Calculated properties

Task: estimate the DFT (PBE) result for cubic PbHfO3 (at a pressure of 4 GPa).
Answer: reciprocal of the direction-averaged inverse hole effective mass 0.479 mₑ

Q: What does revPBE+D3(BJ) give for LaLuO3 [R-3c]?
A: The reciprocal of the direction-averaged inverse hole effective mass is 0.927 mₑ.

Q: What does r2SCAN meta-GGA give for rhombohedral PbGeCSe [R3m] (at a pressure of 2 GPa)?
A: The reciprocal of the direction-averaged inverse hole effective mass is 0.443 mₑ.

Task: estimate the rev-vdW-DF2 result for monoclinic ZnSn2GeO4 [Cm].
Answer: reciprocal of the direction-averaged inverse hole effective mass 2.454 mₑ